Calculated properties

1. trigonal ordered ScTe0.5Se0.5 (space group P3m1): r2SCAN meta-GGA density of states N(E) averaged over approximately E_F ± 0.4 eV 0.544 states/eV per atom
2. NdNiPdAl3 (space group P63/mmc): GGA-PBE (remark: doubtful) density of states N(E) averaged over approximately E_F ± 0.4 eV 1.903 states/eV per atom, electron spin polarization in an energy window around E_F 69.36 %